- K5AuBi2 (#166), neutral Au-on-Bi antisite defect, supercell size: 32 atoms, reference: pure elements: optPBE-vdW (remark: doubtful: it includes the strain energy of another functional's geometry) E_form 1.38 eV